We ran r²SCAN on Pb2Sn2HgS5 (Cm, no. 8) (Cm-ordered, unlike-pair fraction 62%) and found that its energy relative to the Cm order with 14% unlike pairs is -3.355 meV/atom.